Calculated properties

r²SCAN predicts that the Mössbauer hyperfine parameters of 193Ir in Ir2CuGa2 (space group P4/mbm) has a quadrupole splitting (Ir) of -2.35 mm/s, a field gradient Vzz (Ir) of -13.7 ×10²¹ V/m² and a field gradient's asymmetry (Ir) of 0.84.
r²SCAN predicts that the Mössbauer hyperfine parameters of 197Au in YAu2Si (space group Cmcm) has a quadrupole splitting (Au) of -1.12 mm/s, a field gradient Vzz (Au) of -9.31 ×10²¹ V/m² and a field gradient's asymmetry (Au) of 0.94.